{"compound": "monoclinic MgMnBi2S4Cl2", "space_group": "#12", "system": "neutral Va_Cl defect, 30-atom supercell, referenced to the pure elements", "method": "GGA-PBEsol", "remark": "not the ground state", "E_form [eV]": 3.29}